Relaxed structures from a DFT study of interstitial F at the Ga core of the 90° Shockley partial in GaAs (F-43m)

They can include metastable forms and reference structures, such as a clean host or a free molecule. Learned potentials proposed many of the starting structures, and made any amorphous part.

The defect in the dipole's cell (As288FGa288, charge +3), relaxed in r2SCAN:
577
Lattice="19.6274 -19.6999 0.0151 21.968 19.6999 -0.0305 0 0 16.0337" pbc="T T T"
Ga 17.996 -12.711 0.007
As 10.981 -10.264 0.018
As 17.967 -10.252 0.006
Ga 20.285 -9.435 0.004
As 20.324 -6.977 0.006
As 27.201 -6.992 -0.001
Ga 8.589 -6.162 0.013
Ga 15.704 -6.158 0
Ga 22.642 -6.154 0.002
Ga 29.505 -6.204 0.019
As 8.501 -3.697 0.015
As 22.767 -3.695 0
As 29.563 -3.749 0.011
Ga 3.812 -2.877 0.005
Ga 18.21 -2.871 0
Ga 25.089 -2.866 -0.008
As 3.491 -0.416 0.03
As 18.555 -0.425 -0.003
Ga 7.82 0.483 0.04
As 35.446 2.821 -0.002
As 21.159 2.871 -0.004
As 14.418 3.074 0
Ga 23.492 3.707 -0.008
Ga 37.754 3.709 -0.019
Ga 16.72 3.795 0.005
As 30.605 6.096 0.027
As 16.739 6.215 0.009
As 23.592 6.16 -0.004
Ga 32.94 6.945 -0.004
Ga 12.147 6.997 -0.005
Ga 19.037 7.008 -0.001
Ga 25.921 6.968 -0.001
As 12.138 9.418 -0.005
As 19.035 9.447 0.002
As 25.949 9.428 -0.005
Ga 14.437 10.21 0.03
Ga 28.274 10.24 0.006
Ga 21.333 10.268 -0.008
As 21.286 12.721 -0.014
As 28.241 12.707 -0.01
Ga 16.691 13.462 -0.011
Ga 23.588 13.54 -0.018
Ga 18.848 16.794 -0.027
Ga 14.51 0.684 0.121
Ga 30.592 3.611 0.082
As 14.406 12.644 0.069
Ga 31.873 -3.022 0.213
F 12.67 0.427 0.474
As 32.43 -0.632 0.721
As 34.723 -0.623 1.734
Ga 11.142 0.612 1.697
As 12.246 -3.597 1.892
As 28.793 -0.481 1.948
Ga 24.343 0.423 1.931
As 16.982 -16.818 2.002
Ga 19.281 -15.984 2.005
As 19.167 -13.533 2.006
As 26.038 -13.49 1.992
Ga 14.469 -12.75 2.012
Ga 21.467 -12.711 2.005
As 14.466 -10.266 2.009
As 21.437 -10.259 2.004
As 28.303 -10.241 1.996
Ga 30.616 -9.501 2.008
Ga 9.816 -9.413 2.027
Ga 16.799 -9.44 2.013
Ga 23.736 -9.431 2.005
As 30.607 -7.079 2.01
As 16.841 -6.969 2.019
As 23.768 -6.982 2.004
As 9.825 -6.918 2.015
Ga 19.179 -6.157 2.011
Ga 26.073 -6.175 2.001
Ga 12.176 -6.09 1.958
As 5.02 -3.68 2.018
As 19.312 -3.695 2.018
As 26.167 -3.721 1.998
Ga 35.106 -3.041 2.004
Ga 21.653 -2.861 2.002
Ga 28.472 -2.937 2.012
Ga 7.333 -2.808 2.049
Ga 14.691 -2.846 1.976
As 21.986 -0.414 1.985
Ga 39.276 0.43 1.951
As 4.226 2.875 1.994
As 17.747 2.875 2.013
As 24.648 2.869 1.987
As 10.948 3.013 1.966
Ga 34.156 3.566 2.003
Ga 20.055 3.706 2.007
Ga 27.02 3.663 1.995
Ga 6.462 3.78 1.984
Ga 13.246 3.797 2.011
As 27.094 6.132 1.998
As 34.103 6.067 1.991
As 13.274 6.219 2.008
As 20.144 6.158 2.005
Ga 29.441 6.93 2.038
Ga 8.688 7.039 1.969
Ga 15.584 6.984 2.016
Ga 22.453 6.988 2.002
As 15.584 9.416 2.028
As 22.478 9.444 1.999
As 29.463 9.418 2.011
Ga 17.877 10.238 2.008
Ga 24.793 10.264 1.998
As 17.833 12.684 2.004
As 24.761 12.726 1.99
Ga 20.118 13.52 1.992
Ga 27.077 13.554 1.996
As 20.006 15.973 1.976
Ga 22.283 16.813 1.969
As 21.972 19.271 1.952
Ga 32.892 -6.303 2.116
As 15.267 -0.429 2.102
Ga 4.627 0.432 2.051
Ga 17.569 0.418 2.052
As 31.712 2.765 2.134
As 32.855 -3.875 2.238
As 7.016 -0.342 2.175
Ga 31.037 0.391 2.452
As 11.783 -0.419 3.798
Ga 11.153 -2.822 3.947
As 38.076 -0.434 3.893
Ga 27.651 0.399 3.903
Ga 35.691 0.411 3.867
As 20.429 -16.825 4.008
Ga 22.711 -15.986 4.014
As 15.674 -13.544 4.011
As 22.61 -13.54 4.01
Ga 17.994 -12.719 4.009
Ga 24.894 -12.707 4.01
As 10.983 -10.275 4.024
As 17.969 -10.26 4.012
As 24.861 -10.268 4.009
Ga 27.153 -9.466 4.004
Ga 13.304 -9.404 4.008
Ga 20.287 -9.441 4.009
As 20.326 -6.984 4.011
As 27.157 -7.039 4.007
As 13.325 -6.911 3.996
Ga 29.468 -6.334 4.013
Ga 22.641 -6.157 4.008
Ga 15.681 -6.122 4.021
Ga 8.663 -6.034 4.022
As 29.462 -3.922 4
As 36.237 -3.772 4.026
As 22.762 -3.702 4.005
As 15.781 -3.649 4.035
As 8.677 -3.516 4.022
Ga 3.772 -2.886 4.007
Ga 18.173 -2.857 4.02
Ga 25.078 -2.88 3.999
As 3.424 -0.431 3.988
As 25.35 -0.428 3.975
Ga 1.108 0.422 3.974
Ga 20.904 0.422 4.026
As 28.155 2.821 4.023
As 14.312 2.887 3.991
As 21.173 2.871 4.008
As 35.417 2.853 3.989
As 7.565 3.008 3.994
Ga 16.62 3.7 4.01
Ga 23.505 3.701 3.996
Ga 37.751 3.698 3.97
Ga 9.823 3.864 3.994
As 16.692 6.145 4.016
As 23.605 6.161 4
As 9.841 6.273 3.964
Ga 32.942 6.931 4.004
Ga 12.144 7.024 4.01
Ga 18.997 6.966 4.007
Ga 25.935 6.979 3.999
As 12.135 9.445 4.011
As 19.016 9.413 4.007
As 25.971 9.449 3.997
Ga 14.445 10.198 4.04
Ga 21.315 10.247 4.002
Ga 28.301 10.282 4.006
As 21.271 12.701 3.996
As 28.3 12.77 3.993
Ga 16.691 13.479 4.016
Ga 23.57 13.523 3.99
As 23.449 15.978 3.977
Ga 18.85 16.814 3.972
As 18.555 -0.415 4.092
Ga 14.083 0.441 4.05
Ga 30.575 3.602 4.13
As 30.6 6.088 4.069
As 14.425 12.622 4.078
Ga 31.671 -3.048 4.241
Ga 8.073 0.624 4.27
As 31.157 -0.645 4.769
Ga 10.287 0.614 5.397
As 28.856 -0.63 5.76
As 34.781 -0.486 5.918
Ga 39.231 0.417 5.911
As 10.942 2.935 5.926
As 21.952 19.276 5.935
As 16.953 -16.827 6.009
Ga 19.259 -15.994 6.01
As 19.155 -13.541 6.016
As 26.037 -13.493 6.024
Ga 14.506 -12.706 6.017
Ga 21.457 -12.719 6.014
As 21.428 -10.266 6.016
As 14.483 -10.236 6.011
As 28.305 -10.242 6.009
Ga 30.612 -9.48 6.03
Ga 9.816 -9.415 6.025
Ga 16.813 -9.427 6.014
Ga 23.728 -9.443 6.013
As 30.605 -7.054 6.038
As 16.851 -6.964 6.013
As 23.755 -6.996 6.014
As 9.825 -6.92 6.022
Ga 19.187 -6.156 6.015
Ga 26.06 -6.207 6.016
Ga 12.169 -6.077 6.02
As 26.13 -3.763 6.012
As 4.987 -3.715 6.001
As 19.316 -3.7 6.015
As 12.223 -3.584 6.031
Ga 28.429 -3.033 5.986
Ga 21.656 -2.867 6.011
Ga 35.08 -2.948 6.013
Ga 7.284 -2.828 5.999
As 6.723 -0.412 6.026
As 21.991 -0.421 6.028
Ga 4.445 0.423 6.016
Ga 24.314 0.434 6.002
As 4.218 2.881 6.003
As 17.712 2.863 6.017
As 24.629 2.877 6.009
Ga 13.231 3.735 5.993
Ga 20.034 3.69 6.007
Ga 26.986 3.691 6
Ga 34.237 3.683 6.032
Ga 6.469 3.774 6.01
As 20.131 6.145 6.009
As 34.157 6.145 6.007
As 13.263 6.173 5.998
As 27.082 6.151 6.011
Ga 8.693 7.032 5.979
Ga 15.566 6.965 6.022
Ga 22.444 6.972 6.003
Ga 29.425 6.958 6.045
As 15.578 9.402 6.04
As 22.471 9.428 6.004
As 29.457 9.436 6.017
Ga 17.874 10.219 6.011
Ga 24.786 10.245 6.001
As 17.839 12.662 6.007
As 24.747 12.705 5.992
Ga 20.115 13.522 5.997
Ga 27.06 13.527 5.99
As 19.999 15.979 5.982
Ga 22.276 16.817 5.977
Ga 32.901 -6.292 6.092
Ga 14.637 -2.795 6.058
Ga 17.342 0.423 6.074
As 31.913 2.817 6.147
As 32.869 -3.861 6.17
As 14.938 -0.342 6.19
Ga 32.555 0.436 6.455
As 10.154 -0.396 7.677
Ga 10.802 -2.792 7.929
As 25.522 -0.428 7.934
Ga 27.914 0.412 7.894
Ga 35.929 0.385 7.875
Ga 9.858 3.808 7.92
As 20.419 -16.826 8.016
Ga 22.701 -15.986 8.01
As 15.677 -13.535 8.024
As 22.614 -13.535 8.019
Ga 17.995 -12.712 8.022
Ga 24.893 -12.675 8.013
As 10.982 -10.263 8.033
As 17.967 -10.253 8.021
As 24.876 -10.236 8.02
Ga 13.31 -9.421 8.021
Ga 20.285 -9.436 8.02
Ga 27.18 -9.438 8.018
As 20.325 -6.98 8.021
As 27.202 -6.994 8.023
As 13.348 -6.94 8.007
Ga 22.642 -6.156 8.019
Ga 29.506 -6.205 8.036
Ga 8.588 -6.148 8.022
Ga 15.699 -6.145 8.02
As 36.227 -3.799 8.001
As 8.496 -3.684 8.008
As 15.822 -3.684 8.019
As 22.769 -3.698 8.016
As 29.565 -3.75 8.028
Ga 3.788 -2.892 8.011
Ga 18.188 -2.872 8.022
Ga 25.09 -2.868 8.01
As 3.389 -0.44 8.024
As 18.516 -0.425 8.033
As 38.224 -0.442 7.955
Ga 1.057 0.415 8.005
Ga 7.869 0.43 7.981
Ga 20.852 0.421 8.008
As 35.445 2.82 8.015
As 7.625 2.894 7.98
As 21.149 2.866 8.016
As 28.195 2.85 7.98
As 14.368 2.994 8.013
Ga 23.485 3.703 8.011
Ga 37.751 3.708 7.998
Ga 16.657 3.753 8.017
As 30.606 6.096 8.043
As 9.839 6.226 7.968
As 16.716 6.184 8.024
As 23.587 6.156 8.013
Ga 32.941 6.946 8.012
Ga 12.141 6.997 7.994
Ga 19.014 6.989 8.014
Ga 25.918 6.965 8.015
As 12.135 9.419 8.005
As 19.025 9.432 8.018
As 25.947 9.425 8.01
Ga 14.435 10.209 8.043
Ga 28.272 10.24 8.021
Ga 21.322 10.256 8.007
As 21.275 12.709 8.002
As 28.241 12.707 8.001
Ga 16.689 13.461 8.005
Ga 23.575 13.527 7.996
As 23.457 15.983 7.984
Ga 18.846 16.794 7.99
Ga 30.594 3.611 8.098
As 14.405 12.643 8.085
Ga 31.875 -3.021 8.23
Ga 13.902 0.613 8.277
As 32.433 -0.632 8.737
Ga 11.629 0.67 9.276
As 34.725 -0.624 9.752
As 12.215 -3.543 9.903
Ga 24.35 0.423 9.94
As 10.996 2.967 9.89
Ga 6.475 3.764 9.941
As 16.977 -16.82 10.022
Ga 19.274 -15.983 10.022
As 19.163 -13.533 10.024
As 26.041 -13.504 10.006
Ga 14.468 -12.751 10.03
Ga 21.463 -12.71 10.02
As 14.465 -10.266 10.026
As 21.435 -10.259 10.022
As 28.309 -10.268 10.017
Ga 30.615 -9.507 10.02
Ga 9.817 -9.41 10.04
Ga 16.799 -9.442 10.027
Ga 23.735 -9.431 10.023
As 30.606 -7.084 10.026
As 16.842 -6.974 10.03
As 23.769 -6.982 10.022
As 9.826 -6.914 10.022
Ga 19.18 -6.162 10.026
Ga 26.074 -6.176 10.021
Ga 12.167 -6.049 9.977
As 4.992 -3.711 10.028
As 19.313 -3.702 10.027
As 26.169 -3.722 10.015
Ga 35.106 -3.042 10.021
Ga 21.653 -2.864 10.016
Ga 28.474 -2.939 10.029
Ga 14.667 -2.826 10.004
As 28.797 -0.483 9.963
As 6.872 -0.44 10.015
As 21.998 -0.418 9.986
Ga 4.501 0.427 10.01
Ga 39.262 0.427 9.979
As 4.225 2.879 10.001
As 17.721 2.869 10.024
As 24.65 2.869 10.001
Ga 34.156 3.566 10.021
Ga 20.035 3.698 10.022
Ga 27.022 3.664 10.011
Ga 13.239 3.857 9.977
As 20.133 6.15 10.019
As 27.094 6.132 10.013
As 34.102 6.066 10.007
As 13.28 6.261 10.018
Ga 8.704 7.003 9.976
Ga 15.59 6.997 10.027
Ga 22.444 6.98 10.017
As 15.587 9.425 10.043
As 22.471 9.435 10.014
As 29.464 9.419 10.025
Ga 17.879 10.242 10.023
Ga 24.785 10.252 10.013
As 17.832 12.686 10.021
As 24.748 12.711 10.005
Ga 20.117 13.519 10.009
Ga 27.062 13.528 10.007
As 20.001 15.971 9.995
Ga 22.277 16.809 9.988
As 21.951 19.267 9.986
Ga 32.891 -6.306 10.131
Ga 7.315 -2.897 10.051
As 15.161 -0.407 10.092
Ga 17.479 0.42 10.063
Ga 29.442 6.931 10.053
As 31.713 2.764 10.151
As 32.854 -3.877 10.255
Ga 31.04 0.39 10.469
As 11.539 -0.311 11.748
As 38.072 -0.436 11.923
Ga 27.654 0.4 11.917
Ga 35.687 0.41 11.889
Ga 9.927 3.762 11.923
As 20.432 -16.825 12.024
Ga 22.712 -15.982 12.021
As 15.674 -13.546 12.028
As 22.609 -13.539 12.025
Ga 17.993 -12.72 12.026
Ga 24.893 -12.712 12.018
As 10.982 -10.273 12.038
As 17.969 -10.262 12.027
As 24.863 -10.273 12.024
Ga 27.158 -9.477 12.018
Ga 13.301 -9.399 12.021
Ga 20.286 -9.443 12.026
As 20.327 -6.986 12.026
As 27.159 -7.048 12.024
As 13.322 -6.903 12.004
Ga 29.468 -6.338 12.03
Ga 22.641 -6.157 12.024
Ga 8.661 -6.06 12.032
Ga 15.685 -6.133 12.031
As 29.461 -3.925 12.017
As 36.236 -3.774 12.045
As 15.788 -3.666 12.033
As 22.764 -3.703 12.019
As 8.68 -3.543 12.023
Ga 3.774 -2.901 12.024
Ga 18.178 -2.867 12.029
Ga 25.08 -2.878 12.014
Ga 11.134 -2.76 11.967
As 3.421 -0.442 12.01
As 18.585 -0.426 12.048
As 25.354 -0.427 11.987
Ga 1.1 0.422 12.001
Ga 20.923 0.422 12.019
Ga 13.98 0.45 12.041
Ga 7.514 0.653 12.025
As 28.157 2.822 12.038
As 14.289 2.898 11.973
As 21.173 2.871 12.016
As 35.416 2.852 12.008
As 7.603 3.033 11.998
Ga 16.61 3.697 12.021
Ga 23.506 3.702 12.009
Ga 37.75 3.696 11.989
As 16.69 6.146 12.03
As 9.849 6.198 11.979
As 23.604 6.16 12.014
Ga 32.942 6.932 12.02
Ga 12.138 7.02 12.019
Ga 18.997 6.965 12.022
Ga 25.935 6.977 12.015
As 12.126 9.441 12.029
As 19.016 9.413 12.022
As 25.969 9.446 12.013
Ga 21.315 10.246 12.019
Ga 28.299 10.275 12.022
As 21.27 12.7 12.013
As 28.295 12.761 12.007
Ga 16.689 13.477 12.033
Ga 23.57 13.519 12.007
As 23.448 15.975 11.995
Ga 18.849 16.813 11.991
Ga 30.576 3.603 12.146
As 30.6 6.089 12.085
Ga 14.441 10.193 12.054
As 14.421 12.619 12.095
Ga 31.67 -3.05 12.259
As 31.156 -0.647 12.786
As 28.855 -0.63 13.777
As 34.776 -0.487 13.937
Ga 39.239 0.418 13.936
Ga 10.9 0.656 13.86
As 16.958 -16.827 14.026
Ga 19.265 -15.994 14.028
As 19.155 -13.541 14.033
As 26.041 -13.492 14.033
Ga 14.506 -12.708 14.032
Ga 21.458 -12.719 14.033
As 21.428 -10.267 14.033
As 28.31 -10.261 14.02
As 14.483 -10.238 14.022
Ga 9.818 -9.417 14.043
Ga 16.814 -9.432 14.03
Ga 23.727 -9.443 14.026
As 16.855 -6.97 14.025
As 23.754 -6.996 14.03
As 9.826 -6.921 14.04
Ga 19.189 -6.159 14.03
Ga 26.059 -6.206 14.028
Ga 12.171 -6.077 14.029
As 26.128 -3.761 14.027
As 4.998 -3.712 14.023
As 19.324 -3.703 14.025
As 12.229 -3.57 14.029
Ga 28.428 -3.033 14.002
Ga 7.321 -2.898 14.003
Ga 21.663 -2.866 14.025
Ga 35.078 -2.95 14.031
As 6.838 -0.436 14.045
As 22 -0.42 14.031
Ga 4.485 0.43 14.009
Ga 17.452 0.424 14.025
Ga 24.32 0.436 14.013
As 4.229 2.883 14.01
As 17.727 2.874 14.024
As 24.631 2.879 14.023
As 10.983 3.038 14.003
Ga 20.049 3.698 14.018
Ga 26.988 3.692 14.016
Ga 34.236 3.683 14.05
Ga 6.474 3.78 14.044
Ga 13.305 3.789 13.987
As 34.155 6.146 14.024
As 13.277 6.211 14.02
As 20.139 6.153 14.024
As 27.083 6.152 14.027
Ga 8.705 7.008 13.987
Ga 15.586 6.985 14.036
Ga 22.452 6.977 14.019
As 22.476 9.434 14.021
As 29.458 9.437 14.035
Ga 17.881 10.227 14.027
Ga 24.791 10.249 14.017
As 17.843 12.668 14.025
As 24.752 12.71 14.01
Ga 20.12 13.527 14.015
Ga 27.067 13.524 14.007
As 20.005 15.983 14
Ga 22.284 16.819 13.998
As 21.968 19.278 13.969
Ga 30.612 -9.484 14.051
As 30.604 -7.058 14.057
Ga 32.9 -6.295 14.109
Ga 14.665 -2.834 14.064
As 15.074 -0.384 14.061
Ga 29.426 6.959 14.062
As 15.584 9.415 14.057
As 32.867 -3.863 14.188
As 31.911 2.817 14.165
Ga 32.552 0.436 14.474
As 10.077 -0.48 15.838
Ga 27.909 0.412 15.912
Ga 35.927 0.387 15.891
As 20.431 -16.826 16.03
Ga 22.713 -15.99 16.038
As 15.677 -13.534 16.04
As 22.619 -13.538 16.034
Ga 24.894 -12.674 16.034
As 24.877 -10.236 16.031
Ga 13.312 -9.43 16.031
Ga 27.179 -9.436 16.024
As 13.353 -6.951 16.012
As 36.228 -3.799 16.018
As 15.844 -3.695 16.029
Ga 10.836 -2.888 15.973
As 25.515 -0.426 15.954
As 38.223 -0.442 15.971
Ga 1.12 0.42 16.019
Ga 20.881 0.424 16.017
As 7.615 2.929 16.024
As 28.193 2.85 15.997
Ga 9.847 3.836 16.012
As 9.838 6.247 16.002
As 23.477 15.997 16.002
